Calculated properties

polar orthorhombic HfO2 [Pca21, #29], pair made of H in an interstitial position and Sc at the Hf position, charge -1, spin 1/2, about C1 symmetry, nucleus: Hf with 7 O at 2.03 to 2.27 Å, 4.71 Å from the atom with the most spin | HSE06 hybrid DFT (remark: hardly checked against measurements for such a metal; this charge is never the stable one; the electron may be partly the host's own; the orbital term is left out, and may be large; the isotropic part lacks core polarization) | ¹⁷⁷Hf Fermi contact hyperfine interaction 20.7 MHz | dipolar ¹⁷⁷Hf hyperfine coupling constant T (A∥ = a_iso + 2T) 0.60 MHz
Ta(110) with 7.3 F per nm² on its terrace, etch step *TaOF + *F → TaOF2(g) (the Ta is an adatom, and takes F from the terrace), 1.23 nm² cell | r2SCAN+rVV10 | r(Ta-F) at the TS, bond formed 2.48 Å | r‡(Ta-F), shorter of two cleaved bonds 2.79 Å | r‡(Ta-F), longer of two cleaved bonds 3.11 Å | lower bound on the imaginary frequency of the first-order saddle point 212 1/cm
β-Si3N4(0001) with 6.0 NH2 and 6.0 NH per nm², band of the antisymmetric N-H stretch of weakly hydrogen-bonded NH2 bonded to Hf and Si (one mode per cell) at the reacting site after the step N-Hf(NH2)(NEtMe)2* + NH3 → N-Hf(NH2)2(NEtMe)* + HNEtMe (earlier: Hf(NEtMe)4 binds at N-H and loses NEtMe as HNEtMe, then NH3 replaces the grafted group's NEtMe with NH2, releasing HNEtMe), 1.5 nm² cell | DFT (PBEsol) (remark: not checked against measurements; the product may have lower forms; rough, from few k-points) | in-plane infrared intensity I_x + I_y per cell 34 km/mol
tetragonal SrTiO3 [I4/mcm], Co on Ti's site, charge +1, spin 1, about C1 symmetry, nucleus: O with 1 Co at 1.85 Å, 1 Ti at 2.14 Å and 4 Sr at 2.69 to 2.76 Å, 1.85 Å from the atom with the most spin | r2SCAN on HSE06 geometries (remark: a lower, rearranged state exists; some of the distortion may be the host's own) | ¹⁷O C_Q -9.47 MHz | Voronoi spin population of the atom -0.040 electrons